First-principles data

| crystal | symmetry | method | result |
|---|---|---|---|
| AlAuNi2 | P4/mmm, no. 123 | DFT-r2SCAN | modulus of elasticity in shear 87.5 GPa; E-modulus 228 GPa; Poisson's ratio (μ) 0.30; mass density 11.1 g cm⁻³; incompressibility K 190 GPa; universal anisotropy index A^U 0.73 |
| Na3H2F | P-3m1 | r2SCAN shifted to the HSE06 gap | n(0) 1.54; high-frequency dielectric constant 2.38; refractive index at 589 nm 1.57; zero-frequency electronic birefringence Δn(0) 0.021; Δn(589 nm) 0.025; Abbe number 25 |
| Dy6CoTe2 | P-62m | r2SCAN+rVV10 | atomic volume 25.8 Å^3/atom |
| Ti3Y2Si4 | P21/c, no. 14 | DFT-r2SCAN | modulus of elasticity in shear 83.7 GPa; E-modulus 203 GPa; Poisson's ratio (μ) 0.21; mass density 4.47 g cm⁻³; incompressibility K 117 GPa; universal anisotropy index A^U 0.12 |